When AgCuPtSb in No. 216 is calculated with vdW-DF3-opt2, the enthalpy of formation is 0.01 eV atom⁻¹.
We ran LDA on La2Sc in No. 139 and found that its enthalpy of formation is 0.07 eV atom⁻¹.
We ran PBEsol on Ni2LaCaAs2 in No. 164 and found that its enthalpy of formation is -0.97 eV atom⁻¹.
When GaBiO3 in No. 148 is calculated with LDA (remark: doubtful: it relaxed to a cell whose proportions differ from the given one's by over 8%), the enthalpy of formation is -1.80 eV atom⁻¹.